Calculated properties

Compound; Method; Work function [eV]
3R-Ta2CS2(0001) slab; r2SCAN+D4; 5.55